Simulation summary

| Formula | Symmetry | Functional | Remark | Mixing energy relative to ScS and ScSe in the Fm-3m structure [meV/atom] |
|---|---|---|---|---|
| Sc2SeS | P4/mmm | optB88-vdW | doubtful: it includes the strain energy of another functional's geometry | 32.64 |